When HfIn2N3 (P-3m1, #164) is calculated with DFT-PBEsol (remark: doubtful: two programs disagree under PBEsol), the Young's modulus (Hill average) is 193.1 GPa, the elastic constant C11 is 260.9 GPa, the elastic constant C12 is 62.22 GPa, the elastic constant C13 is 25.60 GPa, the elastic constant C33 is 241.2 GPa and the Poisson's ratio (Hill average) is 0.206.